First-principles data

Q: What does rev-vdW-DF2 give for the reaction IrF* + H* → Ir* + HF* on Ir(100) (remark: this method puts whole depositions too far uphill)?
A: The ΔE of reaction with adsorbates at infinite separation is 1.49 eV.

Task: estimate the RPBE//rev-vdW-DF2 result for H transfer from adsorbed NH3 to the surface, leaving adsorbed NH2, on Ru(0001) already bearing 1.9 MeCp ligands per square nanometer (slab cell with a surface area of 1.59 nm²) (remark: not checked against measurements).
Answer: ΔE of reaction with adsorbates at infinite separation -0.14 eV

Q: What does optB88-vdW//rev-vdW-DF2 give for the reaction CHNH2* → CNH2* + H* on Al/Ru-terminated RuAl(110) (remark: not checked against measurements)?
A: The ΔE of reaction with adsorbates at infinite separation is -0.67 eV.

Task: estimate the RPBE//rev-vdW-DF2 result for the reaction Ti(CH3)Cl* → TiCl* + CH3* on Al-terminated Al3Ti(110) precovered with 5.7 Al(CH3) per nm² (1.4 nm² cell) (remark: this method puts whole depositions too far uphill; the layer rearranges into a lower form than its reference; the layer has a lower arrangement that the search missed; the search may have missed a lower arrangement of the layer).
Answer: ΔE of reaction with adsorbates at infinite separation -0.05 eV

Task: estimate the RPBE//rev-vdW-DF2 result for the reaction N(CH3)2* → CH3NCH2* + H* on Si-terminated NbSi2(10-12) precovered with 13.7 Si per nm² (1.53 nm² cell) (remark: not checked against measurements; the surface itself rearranges; the layer rearranges into a higher form than its reference, and a lower one may exist; the layer rearranges into a lower form than its reference; the layer has a lower arrangement that the search missed).
Answer: ΔE of reaction with adsorbates at infinite separation 0.32 eV

Q: What does rev-vdW-DF2 give for the reaction (Cp)* → cyclo[CCHCHCHCH]* + H* on Mo/N-terminated β-Mo2N(001) (remark: not checked against measurements)?
A: The ΔE of reaction with adsorbates at infinite separation is -0.19 eV.

Q: What does optB88-vdW//rev-vdW-DF2 give for the reaction dmap* → CH3N(CH3)CH2C(CH3)O* + H* on Al/Cu-terminated θ-CuAl2(101) (dmap: 1-dimethylamino-2-propoxide) (remark: not checked against measurements)?
A: The ΔE of reaction with adsorbates at infinite separation is 0.79 eV.

Task: estimate the RPBE//rev-vdW-DF2 result for CHCCO* → CHC* + CO* on Rh(100) (remark: not checked against measurements).
Answer: ΔE of reaction with adsorbates at infinite separation -0.92 eV